Relaxed structures from a DFT study of interstitial Ga at the 90° Shockley partial in Si (Fd-3m)

They can include metastable forms and reference structures, such as a clean host or a free molecule. Learned potentials proposed many of the starting structures, and made any amorphous part.

The defect in the dipole's cell (GaSi576, charge -1), relaxed in r2SCAN:
577
Lattice="18.8433 -18.9121 -0.0004 21.0148 18.9121 -0.0003 0 0 15.3992" pbc="T T T"
Si 16.45 -13.002 0.027
Si 23.086 -12.991 0.044
Si 18.666 -12.212 0.031
Si 25.256 -12.154 0.044
Si 11.921 -9.878 0.021
Si 18.629 -9.853 -0.001
Si 25.223 -9.82 0.004
Si 7.476 -6.674 0.043
Si 9.704 -5.801 0.041
Si 35.351 2.747 0.022
Si 32.921 6.629 0.026
Si 26.252 9.046 0.009
Si 28.496 9.836 0.027
Si 21.757 12.206 0.02
Si 17.339 13.001 0.005
Si 23.973 12.991 0.036
Si 17.249 15.351 0.024
Si 19.424 16.16 0.05
Si 21.017 -16.154 0.08
Si 16.553 -15.362 0.051
Si 9.696 -3.382 0.063
Si 5.075 -2.754 0.093
Si 37.921 -0.397 0.102
Si 35.636 0.388 0.08
Si 8.649 2.9 0.129
Si 4.347 3.568 0.092
Si 30.709 5.705 0.062
Si 23.88 15.351 0.067
Si 4.756 -0.396 0.241
Si 2.504 0.402 0.157
Si 9.098 0.621 0.525
Si 30.782 0.482 1.146
Si 11.36 0.632 1.43
Si 15.727 -0.399 1.713
Si 13.142 -3.481 1.829
Si 15.438 -2.746 1.835
Si 28.738 -0.449 1.813
Si 17.983 0.393 1.793
Si 18.269 2.743 1.837
Si 11.773 2.915 1.79
Si 13.986 3.602 1.815
Si 13.073 -13.043 1.95
Si 15.306 -12.233 1.95
Si 15.283 -9.858 1.922
Si 21.947 -9.841 1.927
Si 28.521 -9.785 1.883
Si 17.514 -9.068 1.919
Si 10.808 -9.045 1.947
Si 24.143 -9.027 1.925
Si 30.734 -6.773 1.884
Si 17.544 -6.703 1.887
Si 24.162 -6.68 1.898
Si 13.078 -5.864 1.88
Si 19.774 -5.91 1.89
Si 26.37 -5.897 1.884
Si 32.882 -5.879 1.895
Si 19.874 -3.55 1.863
Si 26.442 -3.549 1.873
Si 32.8 -3.507 1.901
Si 28.667 -2.821 1.87
Si 22.103 -2.744 1.873
Si 22.326 -0.389 1.85
Si 24.556 0.409 1.86
Si 24.916 2.751 1.889
Si 20.504 3.547 1.862
Si 27.213 3.473 1.885
Si 14.049 5.941 1.853
Si 20.623 5.906 1.883
Si 27.322 5.851 1.913
Si 29.59 6.603 1.948
Si 16.253 6.713 1.867
Si 22.857 6.695 1.9
Si 9.687 6.81 1.871
Si 16.274 9.059 1.89
Si 22.896 9.058 1.92
Si 11.906 9.822 1.88
Si 25.13 9.839 1.935
Si 18.475 9.855 1.906
Si 18.441 12.209 1.928
Si 20.641 13 1.944
Si 17.701 -16.147 1.981
Si 19.898 -15.352 1.994
Si 19.789 -12.995 1.96
Si 21.986 -12.196 1.962
Si 10.823 -6.637 1.954
Si 6.322 -5.898 1.971
Si 6.252 -3.524 2.004
Si 34.995 -2.779 1.961
Si 8.47 -2.655 2.022
Si 39.022 0.404 2.018
Si 5.448 2.768 2.026
Si 34.19 3.491 1.954
Si 7.572 3.667 2.04
Si 7.511 5.999 1.974
Si 29.604 9.011 1.956
Si 25.11 12.209 1.958
Si 20.543 15.356 1.97
Si 22.74 16.147 1.993
Si 1.419 -0.404 2.057
Si 34.655 -0.446 2.065
Si 31.979 2.576 2.139
Si 5.826 0.421 2.187
Si 8.099 -0.315 2.381
Si 32.461 0.301 2.631
Si 12.367 -0.306 3.427
Si 14.657 0.405 3.611
Si 12.02 -2.651 3.744
Si 19.044 -0.402 3.737
Si 14.987 2.75 3.733
Si 10.772 3.765 3.74
Si 18.635 -9.846 3.848
Si 14.16 -9.062 3.844
Si 20.849 -9.051 3.847
Si 27.42 -9.038 3.811
Si 14.189 -6.679 3.81
Si 20.874 -6.694 3.818
Si 27.419 -6.718 3.807
Si 29.636 -6.037 3.799
Si 16.441 -5.91 3.807
Si 23.086 -5.889 3.82
Si 29.64 -3.73 3.796
Si 16.537 -3.546 3.77
Si 23.18 -3.536 3.798
Si 18.794 -2.756 3.785
Si 25.399 -2.744 3.799
Si 25.607 -0.392 3.787
Si 21.287 0.407 3.781
Si 27.84 0.359 3.79
Si 28.325 2.682 3.829
Si 21.578 2.757 3.795
Si 17.208 3.541 3.762
Si 23.835 3.547 3.817
Si 17.317 5.899 3.789
Si 23.958 5.908 3.829
Si 10.779 6.072 3.783
Si 19.533 6.697 3.808
Si 26.217 6.667 3.843
Si 12.996 6.751 3.783
Si 12.999 9.073 3.804
Si 19.569 9.055 3.828
Si 21.786 9.846 3.846
Si 15.188 9.87 3.803
Si 15.15 12.215 3.812
Si 21.019 -16.153 3.924
Si 16.565 -15.354 3.902
Si 16.458 -12.996 3.877
Si 23.088 -12.99 3.892
Si 18.673 -12.206 3.879
Si 25.258 -12.152 3.892
Si 11.922 -9.869 3.871
Si 25.226 -9.818 3.852
Si 7.474 -6.667 3.894
Si 9.704 -5.799 3.89
Si 9.695 -3.381 3.912
Si 31.776 -2.876 3.925
Si 5.077 -2.754 3.938
Si 35.369 2.746 3.896
Si 30.682 3.366 3.945
Si 4.349 3.569 3.938
Si 30.698 5.783 3.895
Si 32.939 6.64 3.881
Si 26.251 9.047 3.861
Si 28.491 9.846 3.879
Si 21.758 12.206 3.866
Si 17.343 12.999 3.855
Si 23.974 12.991 3.884
Si 17.252 15.346 3.887
Si 23.882 15.351 3.912
Si 19.43 16.156 3.896
Si 37.986 -0.396 3.956
Si 2.508 0.402 3.984
Si 35.734 0.392 3.964
Si 8.649 2.901 3.978
Si 4.758 -0.396 4.077
Si 31.304 -0.641 4.441
Si 9.095 0.622 4.374
Si 11.356 0.632 5.279
Si 29.073 -0.591 5.513
Si 15.725 -0.397 5.567
Si 11.771 2.914 5.64
Si 28.519 -9.785 5.733
Si 30.735 -6.765 5.733
Si 17.554 -6.694 5.736
Si 24.163 -6.686 5.747
Si 13.078 -5.861 5.73
Si 19.786 -5.901 5.74
Si 26.368 -5.911 5.733
Si 26.43 -3.572 5.723
Si 13.14 -3.479 5.68
Si 19.89 -3.542 5.713
Si 28.648 -2.887 5.713
Si 15.436 -2.744 5.687
Si 22.125 -2.735 5.725
Si 22.371 -0.384 5.708
Si 17.981 0.395 5.651
Si 24.62 0.411 5.736
Si 18.266 2.745 5.69
Si 24.947 2.755 5.738
Si 20.501 3.549 5.719
Si 13.982 3.603 5.664
Si 14.048 5.942 5.702
Si 20.622 5.908 5.735
Si 16.251 6.716 5.709
Si 9.686 6.81 5.72
Si 16.274 9.063 5.726
Si 11.901 9.829 5.728
Si 17.718 -16.143 5.828
Si 19.91 -15.346 5.841
Si 13.097 -13.025 5.806
Si 19.796 -12.991 5.808
Si 15.323 -12.214 5.798
Si 21.991 -12.194 5.811
Si 15.294 -9.844 5.772
Si 21.95 -9.84 5.776
Si 17.524 -9.057 5.768
Si 10.811 -9.037 5.799
Si 24.144 -9.03 5.774
Si 10.823 -6.631 5.804
Si 32.927 -5.986 5.772
Si 6.32 -5.893 5.822
Si 32.884 -3.664 5.809
Si 35.012 -2.766 5.819
Si 27.25 3.495 5.771
Si 34.189 3.516 5.814
Si 27.325 5.868 5.778
Si 7.51 5.999 5.823
Si 29.589 6.625 5.814
Si 22.856 6.697 5.754
Si 29.604 9.028 5.807
Si 22.895 9.059 5.772
Si 25.129 9.839 5.788
Si 18.477 9.85 5.754
Si 18.446 12.201 5.775
Si 25.109 12.21 5.808
Si 20.645 12.997 5.791
Si 20.55 15.351 5.816
Si 22.747 16.146 5.839
Si 6.25 -3.52 5.854
Si 8.469 -2.654 5.871
Si 1.462 -0.401 5.901
Si 34.696 -0.411 5.915
Si 39.089 0.414 5.857
Si 31.965 2.65 5.854
Si 5.446 2.769 5.874
Si 7.571 3.667 5.889
Si 5.819 0.42 6.033
Si 32.435 0.321 6.146
Si 8.094 -0.314 6.229
Si 12.36 -0.306 7.277
Si 14.647 0.407 7.46
Si 16.541 -3.541 7.618
Si 23.209 -3.521 7.649
Si 18.799 -2.751 7.631
Si 25.432 -2.72 7.647
Si 12.017 -2.65 7.595
Si 19.061 -0.399 7.587
Si 25.8 -0.38 7.601
Si 28.154 0.277 7.597
Si 21.314 0.407 7.63
Si 14.981 2.752 7.582
Si 21.592 2.758 7.642
Si 17.199 3.547 7.609
Si 10.77 3.763 7.59
Si 17.312 5.905 7.636
Si 10.777 6.068 7.633
Si 12.993 6.75 7.632
Si 16.582 -15.344 7.746
Si 16.471 -12.986 7.725
Si 23.09 -12.987 7.742
Si 18.683 -12.197 7.728
Si 25.26 -12.149 7.743
Si 11.931 -9.857 7.721
Si 18.644 -9.838 7.697
Si 25.229 -9.814 7.703
Si 14.168 -9.052 7.693
Si 20.857 -9.043 7.697
Si 27.424 -9.032 7.662
Si 7.472 -6.662 7.745
Si 14.193 -6.672 7.659
Si 20.886 -6.685 7.668
Si 27.429 -6.71 7.659
Si 29.645 -6.021 7.656
Si 16.446 -5.904 7.655
Si 23.101 -5.877 7.669
Si 9.703 -5.796 7.741
Si 29.666 -3.713 7.653
Si 31.817 -2.877 7.73
Si 28.408 2.646 7.667
Si 35.393 2.758 7.737
Si 30.743 3.384 7.742
Si 23.856 3.546 7.666
Si 30.723 5.794 7.738
Si 23.962 5.908 7.681
Si 19.53 6.699 7.658
Si 26.219 6.672 7.704
Si 32.956 6.658 7.73
Si 12.998 9.072 7.652
Si 19.568 9.055 7.679
Si 26.251 9.052 7.716
Si 15.203 9.826 7.666
Si 21.784 9.848 7.696
Si 28.491 9.852 7.732
Si 15.182 12.153 7.686
Si 21.758 12.207 7.717
Si 17.356 12.989 7.704
Si 23.974 12.992 7.734
Si 17.273 15.339 7.73
Si 19.448 16.153 7.745
Si 21.025 -16.151 7.774
Si 9.693 -3.379 7.763
Si 5.078 -2.754 7.79
Si 38.055 -0.392 7.778
Si 2.518 0.404 7.844
Si 35.841 0.415 7.766
Si 8.645 2.899 7.828
Si 4.353 3.572 7.789
Si 23.883 15.352 7.763
Si 4.763 -0.395 7.934
Si 31.403 -0.589 8.015
Si 9.087 0.62 8.226
Si 11.35 0.631 9.131
Si 15.719 -0.397 9.409
Si 13.14 -3.479 9.529
Si 15.436 -2.744 9.534
Si 29.287 -0.566 9.53
Si 22.431 -0.387 9.538
Si 17.972 0.399 9.487
Si 24.713 0.392 9.546
Si 18.261 2.75 9.533
Si 11.768 2.913 9.491
Si 13.98 3.602 9.515
Si 15.334 -12.204 9.646
Si 15.3 -9.836 9.621
Si 21.954 -9.835 9.626
Si 28.52 -9.789 9.581
Si 17.529 -9.052 9.617
Si 10.812 -9.035 9.649
Si 24.149 -9.021 9.623
Si 30.736 -6.77 9.584
Si 17.557 -6.69 9.584
Si 24.176 -6.674 9.597
Si 32.933 -5.999 9.608
Si 13.079 -5.86 9.579
Si 19.789 -5.897 9.586
Si 26.381 -5.888 9.582
Si 32.887 -3.681 9.625
Si 19.893 -3.539 9.557
Si 26.465 -3.541 9.574
Si 28.693 -2.844 9.577
Si 35.019 -2.777 9.649
Si 22.129 -2.734 9.565
Si 32.653 0.365 9.643
Si 24.974 2.742 9.58
Si 32.008 2.661 9.64
Si 27.283 3.454 9.601
Si 20.496 3.552 9.556
Si 27.341 5.841 9.619
Si 14.045 5.942 9.553
Si 20.619 5.91 9.583
Si 16.253 6.704 9.569
Si 22.854 6.701 9.602
Si 9.685 6.806 9.57
Si 16.281 9.044 9.593
Si 22.893 9.063 9.621
Si 11.901 9.825 9.579
Si 18.479 9.847 9.607
Si 25.126 9.845 9.639
Si 18.452 12.198 9.627
Si 20.649 12.996 9.645
Si 17.725 -16.14 9.676
Si 19.915 -15.344 9.691
Si 13.113 -13.012 9.653
Si 19.798 -12.988 9.659
Si 21.993 -12.19 9.661
Si 10.823 -6.631 9.654
Si 6.32 -5.895 9.677
Si 6.249 -3.521 9.708
Si 8.467 -2.654 9.724
Si 34.839 -0.41 9.689
Si 39.09 0.415 9.718
Si 5.443 2.768 9.727
Si 34.217 3.533 9.657
Si 7.569 3.665 9.741
Si 7.509 5.997 9.674
Si 29.597 6.622 9.656
Si 29.607 9.024 9.654
Si 25.106 12.214 9.66
Si 20.557 15.351 9.67
Si 22.752 16.147 9.693
Si 1.461 -0.401 9.76
Si 5.814 0.42 9.893
Si 8.09 -0.314 10.085
Si 12.362 -0.307 11.127
Si 31.417 -0.565 11.298
Si 14.651 0.406 11.309
Si 12.018 -2.651 11.445
Si 19.054 -0.4 11.412
Si 21.303 0.405 11.435
Si 14.984 2.751 11.432
Si 10.77 3.764 11.442
Si 18.641 -9.84 11.547
Si 14.167 -9.055 11.542
Si 20.854 -9.046 11.546
Si 27.421 -9.037 11.509
Si 14.192 -6.674 11.508
Si 20.881 -6.688 11.515
Si 27.424 -6.716 11.505
Si 29.642 -6.027 11.509
Si 16.445 -5.906 11.504
Si 23.094 -5.882 11.516
Si 29.663 -3.721 11.507
Si 16.54 -3.543 11.465
Si 23.195 -3.526 11.492
Si 31.809 -2.865 11.512
Si 18.798 -2.753 11.474
Si 25.413 -2.726 11.489
Si 25.775 -0.385 11.493
Si 28.122 0.278 11.452
Si 28.409 2.643 11.533
Si 21.581 2.757 11.474
Si 30.757 3.363 11.548
Si 17.204 3.543 11.463
Si 23.838 3.543 11.486
Si 17.314 5.9 11.495
Si 23.962 5.905 11.52
Si 10.776 6.07 11.484
Si 19.53 6.698 11.51
Si 26.222 6.665 11.539
Si 12.993 6.751 11.484
Si 12.997 9.073 11.504
Si 19.568 9.055 11.533
Si 15.199 9.833 11.52
Si 21.784 9.848 11.549
Si 15.175 12.163 11.537
Si 21.017 -16.153 11.63
Si 16.589 -15.345 11.593
Si 16.469 -12.987 11.577
Si 23.087 -12.99 11.593
Si 18.68 -12.199 11.579
Si 25.257 -12.152 11.592
Si 11.929 -9.861 11.57
Si 25.226 -9.818 11.552
Si 7.475 -6.672 11.597
Si 9.703 -5.799 11.592
Si 9.693 -3.381 11.614
Si 5.075 -2.753 11.645
Si 38.042 -0.393 11.641
Si 35.826 0.413 11.63
Si 35.404 2.761 11.582
Si 4.347 3.569 11.642
Si 30.725 5.774 11.573
Si 32.954 6.653 11.575
Si 26.252 9.045 11.557
Si 28.495 9.838 11.585
Si 21.757 12.208 11.572
Si 17.354 12.988 11.552
Si 23.972 12.994 11.588
Si 17.271 15.336 11.569
Si 23.88 15.354 11.619
Si 19.445 16.154 11.594
Si 2.499 0.401 11.71
Si 8.646 2.9 11.679
Si 4.752 -0.395 11.793
Si 9.091 0.621 12.077
Si 11.354 0.631 12.981
Si 32.501 0.341 13.144
Si 15.728 -0.399 13.258
Si 17.986 0.393 13.333
Si 11.771 2.914 13.341
Si 28.517 -9.785 13.432
Si 30.729 -6.766 13.438
Si 17.551 -6.696 13.434
Si 24.143 -6.707 13.446
Si 13.078 -5.865 13.429
Si 19.782 -5.904 13.435
Si 26.344 -5.942 13.43
Si 26.377 -3.614 13.416
Si 32.865 -3.643 13.442
Si 13.141 -3.482 13.378
Si 19.883 -3.545 13.406
Si 28.581 -2.945 13.423
Si 15.438 -2.746 13.383
Si 22.115 -2.74 13.412
Si 22.345 -0.387 13.368
Si 24.581 0.407 13.354
Si 32.008 2.624 13.431
Si 18.27 2.743 13.384
Si 24.921 2.748 13.408
Si 20.505 3.547 13.405
Si 27.215 3.472 13.415
Si 13.983 3.601 13.365
Si 14.048 5.941 13.403
Si 20.623 5.906 13.431
Si 16.252 6.712 13.423
Si 22.857 6.695 13.447
Si 9.685 6.81 13.421
Si 11.899 9.827 13.432
Si 17.706 -16.147 13.534
Si 19.9 -15.353 13.547
Si 13.093 -13.025 13.504
Si 19.788 -12.998 13.511
Si 15.318 -12.214 13.496
Si 21.983 -12.203 13.513
Si 21.94 -9.851 13.476
Si 15.293 -9.845 13.471
Si 17.522 -9.059 13.468
Si 10.808 -9.046 13.499
Si 24.133 -9.045 13.473
Si 10.822 -6.638 13.504
Si 32.915 -5.971 13.45
Si 6.321 -5.897 13.524
Si 35.009 -2.783 13.485
Si 28.938 -0.651 13.497
Si 34.7 -0.437 13.487
Si 34.197 3.52 13.482
Si 27.329 5.846 13.462
Si 7.509 5.998 13.524
Si 29.607 6.573 13.519
Si 29.61 8.992 13.506
Si 16.274 9.059 13.451
Si 22.896 9.058 13.47
Si 25.13 9.838 13.485
Si 18.476 9.852 13.459
Si 18.443 12.204 13.481
Si 25.109 12.209 13.508
Si 20.642 13 13.499
Si 20.544 15.355 13.525
Si 22.742 16.148 13.548
Si 6.25 -3.523 13.558
Si 8.469 -2.655 13.574
Si 1.431 -0.402 13.629
Si 39.041 0.406 13.598
Si 5.445 2.768 13.578
Si 7.57 3.666 13.591
Si 5.818 0.42 13.742
Si 8.093 -0.315 13.934
Si 31.059 -0.635 14.59
Si 12.368 -0.307 14.976
Si 14.658 0.405 15.158
Si 29.618 -3.734 15.349
Si 16.537 -3.547 15.316
Si 18.795 -2.757 15.327
Si 25.367 -2.775 15.345
Si 31.727 -2.81 15.3
Si 12.021 -2.651 15.294
Si 19.047 -0.403 15.274
Si 25.519 -0.431 15.307
Si 27.718 0.298 15.267
Si 21.291 0.407 15.303
Si 28.239 2.601 15.339
Si 14.988 2.75 15.282
Si 21.583 2.756 15.334
Si 17.208 3.54 15.311
Si 23.842 3.545 15.347
Si 10.772 3.765 15.291
Si 17.317 5.898 15.342
Si 10.778 6.071 15.333
Si 12.996 6.75 15.333
Si 14.158 -9.065 15.392
Si 20.842 -9.059 15.397
Si 27.418 -9.04 15.363
Si 14.189 -6.682 15.359
Si 20.864 -6.704 15.368
Si 27.412 -6.72 15.359
Si 29.63 -6.04 15.368
Si 16.441 -5.911 15.354
Si 23.073 -5.904 15.369
Si 23.156 -3.555 15.35
Ga 30.656 3.16 15.376
Si 23.96 5.906 15.372
Si 19.533 6.697 15.358
Si 26.218 6.666 15.386
Si 12.998 9.071 15.352
Si 19.569 9.055 15.381
Si 21.785 9.846 15.396
Si 15.189 9.863 15.374
Si 15.151 12.205 15.394
